formula & symmetry & system & theory & result \\
\hline
L10 NiZn(201) surface & - & ISPIN = 1 & r²SCAN & work function φ 4.33 eV \\
CuZn2InSe4 & I-42m & - & the study of doping limits (r²SCAN, against HSE06's band edges) & n-type pinning energy below the CBM 0.17 eV; p-type doping limit relative to the valence band maximum 0.30 eV; lesser of the p-type doping limit above E_V and the n-type doping limit below E_C 0.17 eV \\
OTi3Zn(130) surface & Cmcm & - & BEEF-vdW, on RPBE's structures & H adsorption energy (BEEF-vdW) -0.94 eV \\
AgBO4Zn2 & I-42m & - & HSE06 & E_f -1.54 eV atom⁻¹ \\
MgP2(100) surface & Pna2_1 & - & the study of adsorption in HSE06+D4 (starting from r²SCAN+rVV10's structures) & adsorption energy E_ads of CO calculated using HSE06 with the D4 dispersion correction -0.51 eV \\
Rh3TiZr2(001) surface & Immm & - & r²SCAN & surface formation energy 1.61 J/m^2 \\
W2Si & Fddd & (013) surface & PBEsol & work function φ 4.67 eV \\
SiSn3Zr5(0001) surface & P6_3/mcm & - & r²SCAN & work function φ 3.46 eV \\
MgNa2Te2 & Ibam & - & r²SCAN & volume 31.2 Å^3/atom \\
CdIn4Sb4S & R3m & - & HSE06 & calculated minimum direct band gap 0.29 eV \\
Ge7Hf24O64Si & P-42m & - & HSE06 & calculated band gap 6.36 eV \\
beta-In2S3 & - & substitutional zinc impurity at the indium site & the study of a defect (r²SCAN, against HSE06's band edges) & defect formation energy at mid-gap under the most favorable growth conditions 1.31 eV \\